Calculated properties

* NbGe (Immm), +1.5% uniaxial strain along [100], other dimensions held: BEEF-vdW density of electronic states g(E) within roughly 0.2 eV on either side of the Fermi level 0.302 states/eV per atom, average Fermi velocity 3.277 10⁵ m/s
* TaCr2 (Fd-3m): BLYP density of electronic states g(E) within roughly 0.2 eV on either side of the Fermi level 1.070 states/eV per atom
* Cr$_{4}$RhPt intermetallic (No. 216): SCAN density of electronic states g(E) within roughly 0.2 eV on either side of the Fermi level 0.806 states/eV per atom
* WTa$_{2}$SiC$_{4}$ (No. 156): DFT-HSE06 density of electronic states g(E) within roughly 0.2 eV on either side of the Fermi level 0.327 states/eV per atom
* InAgSeTe (No. 160), (0001)-plane biaxial strain: -2.4%: DFT-HSE06 density of electronic states g(E) within roughly 0.2 eV on either side of the Fermi level 0.161 states/eV per atom
* calcium rhodium phosphide Ca$_{2}$Rh$_{3}$P (No. 166): DFT-PBEsol density of electronic states g(E) within roughly 0.2 eV on either side of the Fermi level 0.512 states/eV per atom
* TiFe$_{3}$Al$_{2}$ intermetallic (No. 123), (001) in-plane biaxial strain of -3.6%, no out-of-plane cell relaxation: PBEsol+SOC density of electronic states g(E) within roughly 0.2 eV on either side of the Fermi level 0.932 states/eV per atom, highest spin moment of any atom 0.822 μB, maximum magnitude of the site-projected orbital moment 0.044 μB
* Rh$_{4}$Zn$_{3}$Sn intermetallic (No. 139): DFT-PBEsol density of electronic states g(E) within roughly 0.2 eV on either side of the Fermi level 0.314 states/eV per atom
* Ta$_{3}$Ni intermetallic (No. 65), under 8 GPa: DFT-PBEsol density of electronic states g(E) within roughly 0.2 eV on either side of the Fermi level 0.920 states/eV per atom, average Fermi velocity 4.071 10⁵ m/s
* Ti$_{4}$NiCu$_{3}$ intermetallic (No. 25): MGGAC density of electronic states g(E) within roughly 0.2 eV on either side of the Fermi level 0.594 states/eV per atom
* Ti5Ir3Ga2 (P3m1), on the lattice of Ti5Cu3Ga2: DFT-HSE06 density of electronic states g(E) within roughly 0.2 eV on either side of the Fermi level 0.602 states/eV per atom
* RuTiZrHfN$_{4}$ (No. 10), (001)-plane biaxial strain: +1.5%: DFT-r2SCAN density of electronic states g(E) within roughly 0.2 eV on either side of the Fermi level 0.700 states/eV per atom, total energy per atom referenced to zero strain 5.883 meV per atom, average in-plane stress (σ$_{xx}$ + σ$_{yy}$)/2 (tensile > 0) 5.935 GPa
* gold copper gallium sulfide AuCu$_{2}$GaS$_{4}$ (No. 121), (001)-plane biaxial strain: +2%: DFT-r2SCAN density of electronic states g(E) within roughly 0.2 eV on either side of the Fermi level 0.634 states/eV per atom, total energy per atom referenced to zero strain 2.886 meV per atom, average in-plane stress (σ$_{xx}$ + σ$_{yy}$)/2 (tensile > 0) 1.308 GPa
* NbAg$_{2}$ intermetallic (No. 191), [0001]–[1$\bar{1}$00] shear strain: +1.12%: SCAN density of electronic states g(E) within roughly 0.2 eV on either side of the Fermi level 0.274 states/eV per atom, average Fermi velocity 5.384 10⁵ m/s
* Pt$_{2}$CuAgGa$_{4}$ intermetallic (No. 6): DFT-PBEsol density of electronic states g(E) within roughly 0.2 eV on either side of the Fermi level 0.283 states/eV per atom
* Ga$_{3}$PBi$_{2}$ (No. 123): DFT-r2SCAN density of electronic states g(E) within roughly 0.2 eV on either side of the Fermi level 0.423 states/eV per atom
* zirconium titanium silicide ZrTi$_{2}$Si$_{2}$ (No. 127): r2SCAN+rVV10 density of electronic states g(E) within roughly 0.2 eV on either side of the Fermi level 0.742 states/eV per atom
* barium aluminum bromide BaAlBr$_{6}$ (No. 225): DFT (LDA) density of electronic states g(E) within roughly 0.2 eV on either side of the Fermi level 1.163 states/eV per atom
* CaScSb2 (I4/mmm), +3.6% biaxial strain in the (001) plane: DFT-r2SCAN density of electronic states g(E) within roughly 0.2 eV on either side of the Fermi level 0.662 states/eV per atom, total energy per atom referenced to zero strain 18.80 meV per atom, average in-plane stress (σ$_{xx}$ + σ$_{yy}$)/2 (tensile > 0) 2.675 GPa
* La2Ir3NiP4 (P-4m2): BLYP density of electronic states g(E) within roughly 0.2 eV on either side of the Fermi level 0.599 states/eV per atom
* TaRhCu$_{2}$Ni$_{2}$ intermetallic (No. 44): DFT-HSE06 density of electronic states g(E) within roughly 0.2 eV on either side of the Fermi level 0.445 states/eV per atom, modulus of rigidity (Hill average) 90.14 GPa, modulus of elasticity (Hill average) 238.3 GPa, Voigt-Reuss-Hill Poisson ratio ν$_{VRH}$ 0.322, longitudinal sound speed in the polycrystalline material 5.366 km s⁻¹, polycrystalline shear wave velocity 2.751 km s⁻¹
* Ti$_{4}$C$_{3}$Pb (No. 166): AM05 density of electronic states g(E) within roughly 0.2 eV on either side of the Fermi level 0.473 states/eV per atom
* Hf$_{3}$S$_{5}$Te (No. 156): r2SCAN+rVV10 density of electronic states g(E) within roughly 0.2 eV on either side of the Fermi level 0.191 states/eV per atom
* Pt6GeSi2 (Fmmm): WC density of electronic states g(E) within roughly 0.2 eV on either side of the Fermi level 0.262 states/eV per atom